Simulation summary

[DFT-r2SCAN] Ti6AlBi2 (P-62m): resistivity × MFP, worst axis = 221 ×10⁻¹⁶ Ω m²